{"compound": "amorphous In-Ga-Zn-O (In:Ga:Zn = 1:3:6)", "system": "Zn atom (bonded to 5 O; 3.20 Å from the defect) at interstitial H (charge -1; as H on metal; nearest metals Zn at 1.7 Å, Ga at 1.9 Å, Ga at 2.8 Å, In at 2.8 Å and Zn at 2.9 Å)", "method": "HSE06 on r2SCAN geometries", "remark": "such values missed their lab check; a learned potential made the glass; usually not the lowest form at this charge", "quadrupole coupling C_Q of ⁶⁷Zn [MHz]": -12.0}